First-principles data

LAK on r2SCAN geometries gives an O atom (bonded to 1 In and 2 Ga; 2.94 Å from the defect) at an O vacancy holding one H (charge +1; as H on metal; the missing O was bonded to 3 In; nearest metals In at 2.0 Å, In at 2.1 Å, In at 2.2 Å, In at 3.2 Å and Ga at 3.6 Å) in amorphous In-Ga-Zn-O (In:Ga:Zn = 3:1:1) (remark: such values missed their lab check; a learned potential made the glass) a nuclear quadrupole coupling constant C_Q of ¹⁷O of 4.01 MHz.

DFT-r2SCAN predicts that an O atom (bonded to 1 Ga and 2 Zn; 3.24 Å from the defect) at an O vacancy (charge +2; the missing O was bonded to 1 In, 1 Ga and 1 Zn; nearest metals Zn at 2.0 Å, In at 2.3 Å, Ga at 2.9 Å, Zn at 3.2 Å and Ga at 3.3 Å) in amorphous InGaZnO4 of low density (4.75 g/cm³) (remark: such values missed their lab check; a learned potential made the glass) has a nuclear quadrupole coupling constant C_Q of ¹⁷O of 4.47 MHz and an EFG asymmetry parameter η of 0.07.

HSE06 on r2SCAN geometries gives an O atom (bonded to 1 In and 3 Zn; 3.52 Å from the defect) at interstitial H (charge -1; as a hydroxyl; nearest metals Zn at 2.4 Å, In at 2.5 Å, Zn at 2.7 Å, Zn at 2.7 Å and In at 2.9 Å) in amorphous In-Ga-Zn-O (In:Ga:Zn = 2:1:2) (remark: such values missed their lab check; a learned potential made the glass; metals trap two of the electrons, and in HSE06 such forms are almost never as stable as charge +1; includes a lasting rearrangement of the glass) a nuclear quadrupole coupling constant C_Q of ¹⁷O of 2.65 MHz.

DFT-r2SCAN gives an O atom (bonded to 2 In and 1 Zn; 3.25 Å from the defect) at interstitial H (charge -1; as a hydroxyl; nearest metals Zn at 2.4 Å, Zn at 2.4 Å, Ga at 2.5 Å, Zn at 2.6 Å and Ga at 2.8 Å) in amorphous In-Ga-Zn-O (In:Ga:Zn = 4:2:3) (remark: such values missed their lab check; a learned potential made the glass; it may ionize in a larger cell; metals trap two of the electrons, and in HSE06 such forms are almost never as stable as charge +1) a nuclear quadrupole coupling constant C_Q of ¹⁷O of 4.03 MHz and an EFG asymmetry parameter η of 0.69.

HSE06 on r2SCAN geometries predicts that an O atom (bonded to 1 In, 1 Ga and 2 Zn at 1.89 to 2.14 Å) in amorphous In-Ga-Zn-O (In:Ga:Zn = 2:1:1) (no defects, quench #7) (remark: such values missed their lab check; a learned potential made the glass) has a nuclear quadrupole coupling constant C_Q of ¹⁷O of 3.40 MHz.

HSE06 on r2SCAN geometries predicts that an O atom (bonded to 2 Ga and 1 Zn; 3.88 Å from the defect) at interstitial H (charge +1; as a hydroxyl; nearest metals Zn at 2.4 Å, In at 2.6 Å, Ga at 2.6 Å, In at 2.8 Å and In at 3.1 Å) in amorphous In-Ga-Zn-O (In:Ga:Zn = 5:1:3) (remark: such values missed their lab check; a learned potential made the glass) has a nuclear quadrupole coupling constant C_Q of ¹⁷O of 4.67 MHz.

LAK on r2SCAN geometries gives an O atom (bonded to 1 Ga and 2 Zn; to 1 In, 1 Ga and 2 Zn without the defect; 3.22 Å from the defect) at an O vacancy (charge 0; the missing O was bonded to 3 In and 1 Zn; nearest metals In at 1.8 Å, Zn at 1.8 Å, In at 2.2 Å, In at 2.9 Å and Zn at 3.7 Å) in amorphous In-Ga-Zn-O (In:Ga:Zn = 1:1:2) (remark: such values missed their lab check; a learned potential made the glass) a nuclear quadrupole coupling constant C_Q of ¹⁷O of 3.03 MHz.

HSE06 on r2SCAN geometries predicts that an O atom (bonded to 1 In, 2 Ga and 1 Zn; 3.48 Å from the defect) at interstitial H (charge -1; as H on metal; nearest metals In at 1.8 Å, Ga at 1.9 Å, Zn at 3.3 Å, In at 3.4 Å and In at 3.4 Å) in amorphous In-Ga-Zn-O (In:Ga:Zn = 2:2:1) (remark: such values missed their lab check; a learned potential made the glass; usually not the lowest form at this charge; includes a lasting rearrangement of the glass) has a nuclear quadrupole coupling constant C_Q of ¹⁷O of -3.11 MHz.

LAK on r2SCAN geometries predicts that an O atom (of a hydroxyl; neighbours Zn at 1.94 Å (which has 4 O), In at 2.06 Å (3 O); H at 1.015 Å; 1.01 Å from the defect) at interstitial H (charge -1; as a hydroxyl; nearest metals Zn at 2.2 Å, Zn at 2.3 Å, In at 2.5 Å, Zn at 2.7 Å and Zn at 2.9 Å) in amorphous In-Ga-Zn-O (In:Ga:Zn = 1:1:4) (remark: such values missed their lab check; a learned potential made the glass; metals trap two of the electrons, and in HSE06 such forms are almost never as stable as charge +1; includes a lasting rearrangement of the glass) has a nuclear quadrupole coupling constant C_Q of ¹⁷O of 4.67 MHz and an EFG asymmetry parameter η of 0.47.

DFT-r2SCAN predicts that an O atom (bonded to 2 In and 1 Zn at 1.92 to 2.12 Å) in amorphous In-Ga-Zn-O (In:Ga:Zn = 5:1:6) (no defects, quench #3) (remark: such values missed their lab check; a learned potential made the glass) has a nuclear quadrupole coupling constant C_Q of ¹⁷O of -5.56 MHz and an EFG asymmetry parameter η of 0.67.

r2SCAN with semicore states gives an O atom (bonded to 1 In and 2 Ga at 1.93 to 2.18 Å) in a-In-Ga-O (cation ratio In:Ga = 1:1) (no defects, quench #1) (remark: such values missed their lab check; a learned potential made the glass) a nuclear quadrupole coupling constant C_Q of ¹⁷O of 4.87 MHz.

DFT-r2SCAN gives an O atom (bonded to 3 In; to 4 In without the defect; 2.78 Å from the defect) at an O vacancy holding one H (charge +1; as H on metal; the missing O was bonded to 2 In and 2 Zn; nearest metals Zn at 1.8 Å, Zn at 2.3 Å, In at 2.5 Å, In at 2.6 Å and Zn at 2.8 Å) in a-In-Zn-O (cation ratio In:Zn = 1:3) (remark: such values missed their lab check; a learned potential made the glass) a nuclear quadrupole coupling constant C_Q of ¹⁷O of 4.19 MHz and an EFG asymmetry parameter η of 0.89.